Calculated properties

PBE0-D3(BJ)//ωB97X-D3(BJ) run on gaseous Mo(iPrCp)H, name: hydrido(isopropylcyclopentadienyl)molybdenum (remark: a ground state's spin is unsure) finished: E_elec(S = 2) − E_elec(S = 1) = 0.09 eV